{"compound": "amorphous InGaZnO4 (cooled at 270 K/ps)", "system": "O atom (neighbours Ga at 1.87 Å (which has 4 O), Ga at 1.88 Å (4 O), Zn at 2.01 Å (3 O); 2.83 Å from the defect) at an O vacancy (charge +1; the missing O was bonded to 1 In and 3 Zn; nearest metals In at 1.6 Å, Zn at 1.9 Å, Zn at 2.3 Å, Zn at 2.4 Å and Ga at 3.6 Å)", "method": "HSE06 on r²SCAN geometries", "remark": "not checked against measurements; a learned potential made the glass; this form is never the stable one in HSE06", "oxygen-17 isotropic hyperfine coupling (HFC) [MHz]": -38.8, "¹⁷O hyperfine principal value (smallest in magnitude) [MHz]": -26.7, "¹⁷O hyperfine coupling A_yy (intermediate-magnitude principal value) [MHz]": -26.8, "principal value of A(¹⁷O) with the largest magnitude [MHz]": -62.9}